| crystal | system | functional | remark | result |
|---|---|---|---|---|
| α-GaN | Ti interstitial (Ti_i), charge +2, spin 1, about C3v symmetry, nucleus: Ga with 4 N at 1.90 to 2.03 Å and 1 Ti at 2.65 Å, 2.65 Å from the atom with the most spin, mean of 3 alike | DD-PBE0 on HSE06 geometries | the sign means little, as η is near 1 | ⁶⁹Ga quadrupole coupling constant 27.9 MHz |
| monoclinic Ga2O3 | Ga vacancy (V_Ga), charge -1, spin 1, on the Ga site with 4 O at a mean 1.84 Å, about C2h symmetry, nucleus: Ga with 4 O at 1.82 to 1.88 Å, 3.24 Å from the atom with the most spin, mean of 4 alike | r2SCAN on HSE06 geometries | - | ⁶⁹Ga quadrupole coupling constant 15.2 MHz; ∫(ρ↑ − ρ↓) dV over the atom's Voronoi cell -0.001 electrons |